orthorhombic BiSr₂CsO₅ (Immm)
functional: r2SCAN
a: 4.284 Å
length of lattice vector b: 6.473 Å
lattice constant c: 11.53 Å
ρ: 6.205 g/cm3
average nearest-neighbor distance ⟨d_NN⟩: 2.313 Å
average distance d_avg from Bi to the 6 nearest atoms: 2.121 Å

rhombohedral NiCoLa₂O₆(11-20) slab (R-3), 10.9 Å thin film
functional: r2SCAN
average nearest-neighbor distance ⟨d_NN⟩: 1.980 Å
slab thickness between the outermost nuclei: 10.19 Å
min. internuclear distance: 1.789 Å

tetragonal In₂Co(1 0 1) slab (I4/mcm), 4.2 Å thin film
functional: r2SCAN
remark: doubtful: it includes the strain energy of another functional's geometry
surface energy γ: 0.87 J/m²

monoclinic Ni₃PtCr(0 1 0) slab (C2/m), 3.6 Å thin film
functional: r2SCAN
average nearest-neighbor distance ⟨d_NN⟩: 2.295 Å
slab thickness between the outermost nuclei: 2.180 Å
min. internuclear distance: 1.804 Å

orthorhombic Ag₂K₂GeS₄(0 0 1) slab (Fddd), 5.2 Å thin film
functional: HSE12s
remark: doubtful: it includes the strain energy of another functional's geometry
surface energy γ: 0.19 J/m²

CsNaPo (P4/nmm)
functional: HSE06
a: 5.454 Å
lattice constant c: 8.795 Å
ρ: 4.632 g/cm3
average nearest-neighbor distance ⟨d_NN⟩: 3.510 Å
min. internuclear distance: 3.256 Å

monoclinic Mo₃NbS₃Se₅ (Cm), substitutional N on the S site (next to 2 Mo and 1 Nb), substituted fraction x = 1/6
functional: rVV10
remark: doubtful: it relaxed to a cell whose proportions differ from the given one's by over 8%
electronic DOS in a window of about ±0.4 eV centered on the Fermi energy: 0.372 states/eV per atom

tetragonal Co₂FeMn (P4/mmm), substitutional Ru on the Fe site, substituted fraction x = 1/8
functional: PBEsol
electronic DOS in a window of about ±0.4 eV centered on the Fermi energy: 0.754 states/eV per atom
spin polarization around the Fermi energy: 22.53 %
maximum spin magnetic moment on a single atom: 2.896 μ_B

hexagonal Nb₂YB₆(10-10) slab (P6/mmm), 14.1 Å thin film
functional: HISS
workfunction: 5.30 eV

tetragonal Cu₂PtFe (P4mm)
functional: PBEsol
electronic DOS in a window of about ±0.4 eV centered on the Fermi energy: 0.661 states/eV per atom
spin polarization around the Fermi energy: -37.29 %
maximum spin magnetic moment on a single atom: 2.719 μ_B

rhombohedral InY₂P(11-20) slab (R-3m), 5.8 Å thin film
functional: WC
workfunction: 3.21 eV

orthorhombic Al₂PdCaSi (Fmm2)
functional: LAK
electronic DOS in a window of about ±0.4 eV centered on the Fermi energy: 0.232 states/eV per atom

tetragonal SnAu(1 1 0) slab (P4/mmm), 9.7 Å thin film
functional: PBEsol+D3(BJ)
remark: doubtful: it includes the strain energy of another functional's geometry
surface energy γ: 0.96 J/m²

tetragonal Au₄LaBa (I-4m2), substitutional Zn on the Au site (site 1 of 2), substituted fraction x = 1/20
functional: PBEsol
electronic DOS in a window of about ±0.4 eV centered on the Fermi energy: 0.526 states/eV per atom

cubic AuRuNb₆ (Pm-3), substitutional Ag on the Au site, substituted fraction x = 1/4
functional: HSE06
substitution energy E_sub: 1.40 eV

AlRhRuNb, thin (110)-oriented layer, ~8 Å thick
functional: PBEsol
a: 4.231 Å
length of lattice vector b: 6.409 Å
average nearest-neighbor distance ⟨d_NN⟩: 2.550 Å
thickness t measured between outermost atomic centres: 6.668 Å

hexagonal BiSn₂Cu₃ (P6₃/mmc), substitutional Ge on the Sn site, substituted fraction x = 1/12
functional: LDA
remark: doubtful: it includes the strain energy of another functional's geometry
substitution energy E_sub: 0.34 eV

chalcopyrite CdSiAs₂ (I-42d), substitutional Pd on the Cd site, substituted fraction x = 1/10
functional: HSE06
substitution energy E_sub: 0.60 eV

tetragonal YNbO4 (I41/a), Mn substituting for Nb, 1 in 10
functional: r²SCAN+rVV10
substitution energy E_sub: 5.16 eV

orthorhombic MnKF₃ (Pnma), substitutional Cd on the Mn site, substituted fraction x = 1/8
functional: r²SCAN+rVV10
remark: not the ground state
net μ_spin per cell: 35 μ_B
maximum spin magnetic moment on a single atom: 4.442 μ_B

B2 W₀.₅Mo₀.₅, neutral Mo-on-W antisite defect, 32-atom supercell, Mo-rich conditions
functional: HSE06
remark: doubtful: it includes the strain energy of another functional's geometry
ΔE_f: 0.03 eV

cubic Tl₂GeF₆(1 1 0) slab (Fm-3m), 6.0 Å thin film
functional: HSE06
remark: doubtful: it includes the strain energy of another functional's geometry
surface energy γ: 0.08 J/m²

Pt3Pd2Zn4 (P-3m1), (11-20) surface, 4.3 Å film
functional: r²SCAN+D3(BJ)-ATM
workfunction: 4.90 eV

orthorhombic In₂CaO₄ (Cmcm), neutral vacancy on the Ca sublattice, supercell size: 28 atoms, reference: pure elements
functional: HSE06
remark: doubtful: it includes the strain energy of another functional's geometry
ΔE_f: 10.08 eV